PET-OMAD-S (machine-learned potential) gives SnCdSeTe (space group P4/mmm, #123) (remark: without LO-TO splitting) a highest phonon wavenumber at q = 0 (without LO–TO splitting) of 146 cm⁻¹. GGA-PBE gives ordered Ba0.5Sr0.5TiO3 (space group P4mm, #99) (+2.4% uniaxial strain along [100], other dimensions held) a strain-induced change in total energy of 5.890 meV per atom and a tension-positive uniaxial stress of 5.887 GPa. LDA gives ordered GeS0.5Se0.5 (space group Amm2, #38) (remark: doubtful: it includes the strain energy of another functional's geometry) a formation energy of -0.26 eV/atom. mBJ predicts that Mg2SiO4 (space group Fd-3m) (-2.4% uniaxial strain along [110]) has a hole eff. mass (directional harmonic avg.) of 2.277 mₑ. PET-MAD-S 1.6 (machine-learned potential) gives zinc blende Si0.5Sn0.5 an energy relative to the Cm phase of 20.68 meV per atom. PW91 predicts that Ba2La2MnO6 (space group I4/mmm, #139) (remark: doubtful) has a density of states within about 0.4 eV of the Fermi energy of 0.190 states/eV per atom and a spin polarization near the Fermi level of -25.14 %. EAM (force field) predicts that TiCoAl2 (space group I4/mmm, #139) (remark: doubtful: it relaxed to a cell whose proportions differ from the given one's by over 8%) has a second-order elastic constant C11 of 156.6 GPa, a second-order elastic constant C12 of 17.48 GPa, a second-order elastic constant C13 of 79.10 GPa, a second-order elastic constant C33 of 180.9 GPa and a second-order elastic constant C44 of 38.08 GPa. HSE06 gives a 2D sheet of BiSbSe3 (remark: doubtful) a conduction band minimum below the vacuum level of 4.77 eV. GGA-PBE predicts that a 2D sheet of MoTe2 (-1% uniaxial strain in its plane, at right angles to a shortest lattice vector) has an in-plane transverse strain of 0.405 %. GGA-PBE gives ordered AlP0.5Sb0.5 (space group R3m, #160) (-3% uniaxial strain along [0001]) a volume of 24.8 Å3/atom. GLLB-SC predicts that BaZrO2Cl2 (space group P4mm, #99) (at 8 GPa) has an average electron effective mass of 0.79 mₑ. r²SCAN predicts that In10GaSn (space group C2, #5) (-1.2% biaxial strain in the (001) plane) has a density of states within about 0.4 eV of the Fermi energy of 0.443 states/eV per atom.